Computed values

Compound & Space group & System & Method & Result \\
\hline
YNbPd2Se5 & P3 & - & r2SCAN+rVV10 & formation energy from the elements -1.00 eV atom⁻¹ \\
Cu5Te2F & P-1 & - & r2SCAN+rVV10 & density 7.13 g/cc; decomposition energy (negative if stable) 98 meV per atom; cohesive energy (E_coh) 3.62 eV atom⁻¹; density of states at the Fermi level 0.17 per eV per atom \\
HfSbSiSe6 & C2/m & - & HSE06+D3 & formation energy from the elements -0.70 eV atom⁻¹ \\
La2PdS5 & P21 & - & r2SCAN+rVV10 & computed band-gap energy 0.68 eV \\
Li5Fe4Co2As6 & P4mm & - & r2SCAN & computed band-gap energy 0.00 eV \\
Si3S7 & P1 & - & r2SCAN+rVV10 & density 2.17 g/cc; decomposition energy (negative if stable) 8 meV per atom; cohesive energy (E_coh) 4.27 eV atom⁻¹ \\
Cr2Cd2C & P-3m1 & - & r2SCAN & maximum local magnetic moment 2.05 μB; saturation magnetisation μ_0M_s 0.00 T; modulus of the electron spin polarization P(EF) 0.00 %; lowest energy among non-FM spin configurations, referenced to FM -174 meV per magnetic atom \\
Zr3S & Cm & (100) face & r2SCAN & surface energy 1.46 J/m² \\